DFT results

perovskite YFO; r²SCAN; maximum altermagnetic splitting ΔE_max 0.10 eV; average altermagnetic spin splitting 0.019 eV; energy of the lowest non-altermagnetic order relative to the lowest altermagnetic order 35.8 meV per magnetic atom
NaCuVF₇ (space group No. 15); r2SCAN+U; maximum altermagnetic splitting ΔE_max 0.32 eV; average altermagnetic spin splitting 0.061 eV; energy of the lowest non-altermagnetic order relative to the lowest altermagnetic order 0.2 meV per magnetic atom
FeAlTeO₆ (space group No. 113); r²SCAN; maximum altermagnetic splitting ΔE_max 0.73 eV; average altermagnetic spin splitting 0.189 eV; energy of the lowest non-altermagnetic order relative to the lowest altermagnetic order -0.1 meV per magnetic atom
LiRuO₃ (space group No. 161); r²SCAN; maximum altermagnetic splitting ΔE_max 0.29 eV; average altermagnetic spin splitting 0.064 eV; energy of the lowest non-altermagnetic order relative to the lowest altermagnetic order 58.8 meV per magnetic atom